{"formula": "(0001) face of wurtzite-structure ZnO after hydroxylation, carrying 5.6 OH bridges per nm²", "case": "F atom (bonded to Zn of the surface) of reacted ClF3 (split into ClF2 (on O and Zn) and F (on Zn)), coverage 0.92 per nm²", "xc": "r²SCAN+rVV10", "remark": "the slab has an unscreened polarization field; other products may be lower", "d(F–Zn_surf) [Å]": 2.05, "z coordinate relative to the highest non-hydrogen atom of the slab without adsorbate [Å]": 0.0}
{"formula": "Ru(0001) with one hcp-bound O atom per four top-layer Ru atoms (2×2 periodicity)", "case": "C atom (bonded to 3 H and O) of intact adsorbed Hf(MeCp)2Me(OMe), coverage 0.57 per nm²", "xc": "r²SCAN ΔSCF on r²SCAN+rVV10 geometries", "remark": "its lab check passed, but had no case like this; at best metastable, as a reacted form is lower", "C 1s BE (vs. E_F, one-point calibration to experiment) [eV]": 285.55}
{"formula": "bare Co(0001) surface", "case": "ordered monolayer of the carboxylic acid C12H22O2 (R-COOH → RCOO* + ½ H2, R = undec-10-enyl), 4.76 molecules per nm², 1 per cell", "xc": "optB88-vdW on rev-vdW-DF2 geometries", "remark": "not checked against measurements", "reaction energy per molecule relative to the uncoated surface and gas-phase molecules (negative = favorable) [eV]": -2.33}
{"formula": "silicon replacing Hf at the (110) twin boundary in monoclinic HfO2", "case": "most stable site, charge 0, one solute atom per 1.15 nm²", "xc": "r²SCAN", "distance from the Si solute to the nearest O atom [Å]": 1.62, "Bader charge on the Si solute atom [e]": 3.30, "Voronoi polyhedral volume of the Si solute atom [Å³]": 7.7}
{"formula": "cassiterite (tin dioxide)", "case": "Pt-on-Sn substitution (Pt(Sn)), charge +1, spin 1/2, about D2h symmetry, nucleus: Sn with 6 O at 2.06 to 2.08 Å, 3.2 Å from the atom with the most spin, mean of 2 alike", "xc": "PBEsol on HSE06 geometries", "net unpaired spin inside the atomic Voronoi polyhedron [electrons]": -0.001}
{"formula": "near-interface O vacancy with added NH, for a-HfO2 on a-SiO2", "case": "1.2 Å into the amorphous HfO2 from interface 1", "xc": "r²SCAN", "remark": "one site in one model; a metastable level in HSE06; the passivant doesn't stay bonded at the defect; includes a wider rearrangement of the stack; its depth differs with its charge; the same calculation in HSE06 missed its lab check", "+2/+1 trap level above the valence band edge of amorphous HfO2 [eV]": 1.58}
{"formula": "amorphous 10:1:1 indium-gallium-zinc oxide", "case": "O atom (bonded to 4 In; 3.93 Å from the defect) at an O vacancy with one H 3.1 Å away (charge -1; as H on metal; the missing O was bonded to 4 In; the metals nearest to the vacant site are In at 1.7 Å, In at 1.9 Å, In at 2.2 Å, In at 3.1 Å and In at 3.7 Å)", "xc": "LAK on r²SCAN geometries", "remark": "such values missed their lab check; a learned potential made the glass; it may ionize in a larger cell; metals trap two of the electrons, and in HSE06 such forms are almost never as stable as charge +1", "¹⁷O quadrupole coupling constant (C_Q) [MHz]": 1.62}
{"formula": "amorphous 2:1:2 indium-gallium-zinc oxide", "case": "O atom (bonded to 2 Ga and 1 Zn; 3.21 Å from the defect) at an O vacancy holding one H (charge -1; as H on metal; the missing O was bonded to 1 In, 1 Ga and 1 Zn; nearest metals Ga at 1.5 Å, Zn at 1.9 Å, In at 2.0 Å, Zn at 3.4 Å and Zn at 3.7 Å)", "xc": "LAK on r²SCAN geometries", "remark": "such values missed their lab check; a learned potential made the glass; it may ionize in a larger cell; metals trap two of the electrons, and in HSE06 such forms are almost never as stable as charge +1; the sign means little, as η is near 1", "¹⁷O quadrupole coupling constant (C_Q) [MHz]": -4.05}
{"formula": "gas-phase dissociative electron attachment e⁻ + SbMe2Ph → SbMe2⁻ + Ph", "xc": "B2GP-PLYP-D3(BJ)//ωB97X-D3(BJ)", "remark": "not checked against measurements", "thermodynamic threshold (T = 0 K) [eV]": 2.23}
{"formula": "heavily doped GaAs (F-43m) with 3.12% substitution of Ga by Hg ([Hg] = 6.9×10²⁰ cm⁻³)", "case": "periodic array of neutral dopants, at the undoped r2SCAN lattice, no spin-orbit coupling", "xc": "TASK on r²SCAN geometries", "remark": "not checked against measurements", "theoretical energy gap of the pure host crystal [eV]": 1.550}
{"formula": "zincblende indium phosphide", "sg": "F-43m, #216", "case": "Ta-on-In substitution (Ta(In)), in its lowest form at each charge", "xc": "DD-r²SCAN", "relaxation volume at charge +1, Fermi level at the top of the valence band [Å³]": -2.9, "ΔV_rel (q = +1, E_F = E_C) [Å³]": 11.2, "lower bound over defect orientations of the formation energy change per unit tensile biaxial strain in the (001) plane, charge +1, Fermi level at VBM [meV/%]": 7, "upper bound over defect orientations of the formation energy change per unit tensile biaxial strain in the (001) plane, charge +1, Fermi level at VBM [meV/%]": 20, "minimum ∂E_form/∂ε over orientations, uniaxial tension along [110] with lateral relaxation, charge state +1, Fermi level at E_v [meV/%]": 4, "max. dE_f/dε over orientations (uniaxial stress ∥ [110], tensile ε > 0, q = +1, E_F = E_VBM) [meV/%]": 10}
{"formula": "amorphous Si2N2O surface bearing 1.7 NH2 groups, 3.4 OH groups and 3.4 NH groups per square nanometer", "case": "etch step (*NH)(*O)Si(OH)2 + H2O(g) → (*O)Si(OH)3 + *NH2 (H2O breaking the Si-N back bond; once the site has reacted with 1 H2O), at the Si that starts bonded to O at 1.62, O at 1.63, O at 1.66 and N at 1.71 Å, whose 1.71 Å bond breaks, 1.18 nm² cell", "xc": "transition-state theory on RPBE//r²SCAN+rVV10", "remark": "r2SCAN+rVV10 missed its lab check on barriers; its edge-sharing tetrahedra may be unusually reactive; one patch of a glass that a learned potential made; one site of one small amorphous model; the surface is metastable, as it has a lower form", "log10 of the reaction rate per free site in s⁻¹ from the gas phase at 1 Torr and 250 °C": -14.9, "log10 of the reaction rate per free site in s⁻¹ from the gas phase at 1 Torr and 600 °C": -8.1, "log10 of the rate constant in s⁻¹ for reaction from the adsorbed state at 25 °C": -23.4, "log10 of the rate constant in s⁻¹ for reaction from the adsorbed state at 250 °C": -8.1, "log10 of the rate constant in s⁻¹ for reaction from the adsorbed state at 600 °C": 0.0}